DFT results

PBEsol ΔSCF on r2SCAN+rVV10 geometries run on (111) surface of iridium with 25% of its fcc hollows occupied by oxygen in a 2×2 superstructure, surface Ir atom (bonded to 9 Ir, and to F of the adsorbate; 1.3 Å below the adsorbate-free surface's top heavy atom) beside intact adsorbed CF3, adsorbed at an areal density of 0.98/nm² (remark: its lab check passed, but had no case like this; a bond of the surface opens) finished: core-level Ir 4f7/2 binding energy (from the Fermi level, calibrated to one measured line) = 60.33 eV, core-level Ir 4f7/2 binding-energy shift (relative to the substrate's own line) = -0.48 eV